{"compound": "PtCaTeO6", "space_group": "P312, no. 149", "system": "hole carriers", "method": "HSE06 + spin-orbit coupling", "remark": "The holes are so heavy that they may hop rather than move in bands, which the calculation assumes", "600 K Seebeck coefficient when doped to 1e+18 carriers per cubic centimeter [uV/K]": 836, "600 K Seebeck coefficient when doped to 1e+19 carriers per cubic centimeter [uV/K]": 637, "600 K Seebeck coefficient when doped to 1e+20 carriers per cubic centimeter [uV/K]": 439, "600 K Seebeck coefficient when doped to 1e+21 carriers per cubic centimeter [uV/K]": 240}
{"compound": "Ba3YInS6", "space_group": "R-3c", "system": "electrons", "method": "r2SCAN + spin-orbit coupling", "600 K Seebeck coefficient when doped to 1e+18 carriers per cubic centimeter [uV/K]": -649, "600 K Seebeck coefficient when doped to 1e+19 carriers per cubic centimeter [uV/K]": -452, "600 K Seebeck coefficient when doped to 1e+20 carriers per cubic centimeter [uV/K]": -269, "600 K Seebeck coefficient when doped to 1e+21 carriers per cubic centimeter [uV/K]": -120}